Computed values

compound	space group	system	theory	remark	result
MoRhSi2	P21	-	r2SCAN meta-GGA	-	cell volume per atom 13.7 Å³/atom
Bi2MgTiO6	#14	-	HSE06 hybrid DFT	-	formation energy per atom -2.05 eV/atom
SiOSe	#24	-	DD-RSH-CAM with spin-orbit coupling	-	calculated E_g 4.74 eV
SnCl3	#167	-	r2SCAN+rVV10	-	cell volume per atom 27.1 Å³/atom
Ni2Cr2Ge2O9	#165	-	HSE06 hybrid DFT	-	calculated E_g 4.49 eV
CaPdO3	#63	temperature: 300	Boltzmann equation in r2SCAN	-	average lattice thermal conductivity at room temperature from the Boltzmann transport equation with r2SCAN 24.09 W/mK; smallest principal value of the lattice thermal conductivity tensor at room temperature from the Boltzmann transport equation with r²SCAN 12.76 W/mK; lattice thermal conductivity anisotropy ratio κ_max/κ_min at room temperature (BTE, r2SCAN) 3.05; mean ratio of phonon line width to phonon frequency at room temperature (DFT-BTE, r2SCAN) 0.68 %; off-diagonal share of the lattice thermal conductivity at room temperature from r2SCAN Boltzmann transport 0.87 %
Sc4SbS2	Cmcm	(130) surface	r2SCAN meta-GGA	-	vacuum work function 3.34 eV
BaNb3O6	#189	-	r2SCAN meta-GGA	-	calculated E_g 0.00 eV
PbDyBi3Si3O13	#4	-	r2SCAN meta-GGA	4f moments left out	magnetic moment per atom 0.00 μB per atom
Be2Si8C9	#115	-	time-dependent LDA	-	TDDFT principal electron energy-loss peak position 22.4 eV
HfP2O7	#14	-	r2SCAN meta-GGA	-	cell volume per atom 14.8 Å³/atom
Ti7Cd3C4	#166	-	phonons alone in r2SCAN, at 300 K	-	electron λ_mfp (300 K, r2SCAN) 7.5 nm
SnWMo2O8	#12	-	Boltzmann equation in the hybrid HSE06	-	off-diagonal share of the lattice thermal conductivity at room temperature in an HSE06 BTE calculation 1.24 %; κ_L anisotropy (max/min) at room temperature from the HSE06 phonon BTE 1.71; phonon thermal conductivity κ_ph in the direction where it is lowest, from the Boltzmann equation with HSE06 at room temperature 15.91 W/mK; mode-averaged relative phonon linewidth ⟨Γ/ω⟩ (HSE06 + BTE, 300 K) 0.58 %; average lattice thermal conductivity at room temperature (HSE06) 23.4 W/mK
2H-AuAlO2	#194	-	r2SCAN meta-GGA	-	magnetic moment per atom 0.00 μB per atom
Ti3Mo4C7	#156	-	r2SCAN meta-GGA	-	magnetic moment per atom 0.00 μB per atom
(10-1)-oriented Tl2PdAs2Se5 surface	#15	-	r2SCAN+rVV10	-	surface energy γ 0.30 J m-2
CaBe2As2	#164	-	r2SCAN meta-GGA	-	bulk elastic modulus 75 GPa
AgGaHfS4	#74	-	r2SCAN+rVV10	-	formation energy per atom -0.97 eV/atom
orthorhombic LaGaO3	Pnma	-	an optimally tuned hybrid (PBE-based)	-	tuned short-range Fock exchange fraction α 24.5 %; ⟨r²⟩ − ⟨r⟩² of the Wannier function used for tuning 1.47 Å²
ScMgCu2	#225	-	r2SCAN meta-GGA	-	electrical resistivity of a square nanowire 8 nm wide at room temperature (r2SCAN) 20.0 uOhm cm
(110)-oriented AgMgBeAlTe4 surface	#82	-	r2SCAN meta-GGA	-	surface energy γ 0.37 J m-2
Ta3Re	#71	-	r2SCAN meta-GGA	-	magnetic moment per atom 0.00 μB per atom
CaAl3	R-3m	(10-11) surface	r2SCAN meta-GGA	-	vacuum work function 3.07 eV
(001)-oriented HfSiTe surface	#129	-	r2SCAN meta-GGA	-	vacuum work function 4.78 eV